Computed values

hexagonal ordered Ba$_{0.5}$Ca$_{0.5}$As(11$\bar{2}$0) slab [#187], 14.2 Å thick film by DFT (r2SCAN) (remark: doubtful) -> work function 2.71 eV
KInO2 [P63/mmc], (11-20) surface, 5.0 Å film by DFT-PBEsol -> surface energy 0.90 J/m2
ScNbGe [P4/nmm], (001) surface, 22.1 Å film by SCAN+rVV10 -> work function 2.72 eV
tetragonal Al$_{5}$Ru$_{8}$Ti$_{3}$ [#107], tin incorporated on the aluminum sublattice (site 1 of 5), site fraction 1/10 by r2SCAN+D3(BJ) -> substitution energy 0.92 eV
FrGaP [Immm], (100) surface, 3.9 Å film by PET-MAD-S 1.6 (machine-learned potential) -> surface energy 0.54 J/m2
tetragonal Al$_{3}$TiSc$_{4}$ [#123], neutral scandium vacancy defect, 32-atom host supercell by DFT (LDA) -> density of states within about 0.4 eV of the Fermi level 0.928 states/eV per atom, spin polarisation near the Fermi level 9.23 %, net spin moment of the cell 9.463 μB, largest spin moment on one atom 1.552 μB
rhombohedral InGeBr$_{3}$ [#148] by hybrid DFT (HSE06) -> calculated smallest direct gap 2.200 eV, hole mass (harmonic mean over directions) 0.423 m_e
tetragonal Mg$_{5}$Ca$_{2}$As$_{3}$N$_{2}$ [#139], silicon incorporated on the arsenic sublattice (12-fold site), site fraction 1/12 by WC (remark: doubtful: it includes the strain energy of another functional's geometry) -> substitution energy 2.04 eV
trigonal Pt$_{3}$Ti$_{2}$ZrSi$_{3}$ [#156] by hybrid DFT (HSE06) -> calculated band gap 1.72 eV
orthorhombic ordered Sn$_{0.6}$Si$_{0.2}$Ge$_{0.2}$ [#74] by hybrid DFT (HSE06) -> density of states within about 0.4 eV of the Fermi level 0.049 states/eV per atom, energy of mixing from Sn3Si2 and Sn3Ge2 in the Imma structure 4.388 meV/atom
tetragonal AgAu$_{4}$Ba$_{2}$Si$_{3}$ [#115] by HSE03 -> density of states within about 0.4 eV of the Fermi level 0.356 states/eV per atom
trigonal Cu$_{3}$FrS$_{2}$ [#164], neutral sulfur-on-copper antisite, 36-atom supercell, referenced to the pure elements by DFT (r2SCAN) -> formation energy 1.45 eV
ordered GaTe0.25Se0.25S0.5 [Pm, no. 6], 2D sheet, 2 ML by HSE06+D3 -> calculated band gap 2.10 eV
Cd8S7Se [Pmm2], neutral S-on-Cd antisite (site 5 of 6), 32-atom cell, from the pure elements by mBEEF (remark: doubtful: it includes the strain energy of another functional's geometry) -> formation energy 3.53 eV
rhombohedral TiP$_{2}$S$_{6}$ [#146], neutral titanium vacancy defect, 36-atom supercell, referenced to the pure elements by rVV10 -> formation energy 7.67 eV
Hf2Zr2Zn2In5 [Pm] by LDA (VWN) -> density of states within about 0.4 eV of the Fermi level 0.471 states/eV per atom
trigonal ZnIr$_{3}$Sc$_{2}$ [#164] by PET-OMat-S (machine-learned potential) -> bulk modulus 165 GPa
rhombohedral CoFe$_{3}$Mn$_{3}$(11$\bar{2}$0) slab [#160], 4.9 Å thick film by DFT-PBEsol (remark: not the ground state; doubtful) -> calculated band gap 0.00 eV
Pt3Sn2 [Pnma], (110) surface, 8.9 Å film by hybrid DFT (HSE06) (remark: doubtful: it includes the strain energy of another functional's geometry) -> surface energy 1.20 J/m2
orthorhombic Al$_{3}$PtRhRu(010) slab [#38], 6.2 Å thick film by r2SCAN+SOC -> density of states within about 0.2 eV of the Fermi level 0.446 states/eV per atom
orthorhombic K$_{2}$RbCl$_{3}$(010) slab [#71], 6.4 Å thick film by DFT (r2SCAN) -> surface energy 0.14 J/m2
L12 Ir$_{3}$Nb, lead incorporated on the iridium sublattice, site fraction 1/24 by HSE12s -> density of states within about 0.4 eV of the Fermi level 0.279 states/eV per atom
orthorhombic AlAg$_{5}$Au$_{2}$ [#55] by DFT (r2SCAN) -> lattice constant a 5.746 Å, lattice constant b 11.49 Å, lattice constant c 4.122 Å
monoclinic ordered HfSe$_{1.5}$Te$_{0.5}$ [#8], neutral selenium vacancy defect (site 2 of 6), 36-atom supercell, referenced to the pure elements by HSE06+D3(BJ) (remark: doubtful: it includes the strain energy of another functional's geometry) -> formation energy 4.40 eV
trigonal Zn$_{4}$Cd$_{2}$SeTe$_{5}$ [#156], neutral cadmium vacancy defect (site 2 of 2), 36-atom host supercell by DFT (r2SCAN) (remark: doubtful: the moment doesn't fit the electron count, so bands are partly filled on this k-mesh) -> calculated widest gap near the Fermi level 0.796 eV, calculated gap between filled and empty levels 0.000 eV
orthorhombic ZrSbSe(100) slab [#71], 9.4 Å thick film by hybrid DFT (HSE06) -> calculated band gap 0.00 eV
MoIr5 [C2/m], (010) surface, 5.8 Å film by DFT-PBEsol -> surface energy 3.50 J/m2
orthorhombic Pt$_{4}$CoFe$_{5}$ [#47] by r2SCAN+rVV10 -> density of states within about 0.4 eV of the Fermi level 0.668 states/eV per atom, spin polarisation near the Fermi level -64.41 %, largest spin moment on one atom 3.322 μB
MnCo2Al4 [R-3m], Hf substituting for Mn, 1 in 6 by DFT (r2SCAN) -> density of states within about 0.4 eV of the Fermi level 0.414 states/eV per atom, spin polarisation near the Fermi level -4.33 %, net spin moment of the cell 3.263 μB, largest spin moment on one atom 3.361 μB
tetragonal Ba$_{4}$SbBiO(100) slab [#107], 7.8 Å thick film by r2SCAN+D4 -> calculated band gap 0.00 eV
AlB2-type MgB$_{2}$ [#191], molybdenum incorporated on the magnesium sublattice, site fraction 1/8 by OFR2 -> substitution energy -0.55 eV
orthorhombic Sn$_{2}$La$_{5}$Ge(010) slab [#55], 12.7 Å thick film by DFT-PBEsol -> work function 2.83 eV